ωB97M-V//r²SCAN+rVV10 run on amorphous SiO₂ with 4.1×10¹⁴ OH/cm², reaction O-[C3H9Si]* + HfCpCl3 → O-Hf(C5H5)Cl2* + [C3H9Si]Cl (HfCpCl3 = trichloro(cyclopentadienyl)hafnium) at a full inhibitor layer of (dimethylamino)trimethylsilane (bound by SiMe3(NMe2) + H* → SiC3H9* + C2H7N; 2.8 per nm²), surface cell area 1.45 nm² (remark: not checked against measurements; one patch of a glass that a learned potential made; the slab has a lower form) finished: saddle-point energy relative to the isolated reactants = 1.17 eV, activation barrier from the adsorbed state = 1.85 eV, adsorbed-product state energy with respect to the isolated reactants = -0.14 eV, overall energy change of reaction from isolated reactants to isolated products = 0.20 eV